Simulation summary

MACE-MPA-0 (machine-learned potential) run on HfFeRhAl (space group F-43m, no. 216) finished: VRH shear modulus G = 92.95 GPa, Young's modulus E in the Hill approximation = 237.7 GPa, elastic stiffness c11 = 286.9 GPa, elastic stiffness c12 = 125.0 GPa, elastic stiffness c44 = 102.0 GPa, Poisson's ratio (Voigt–Reuss–Hill average) = 0.279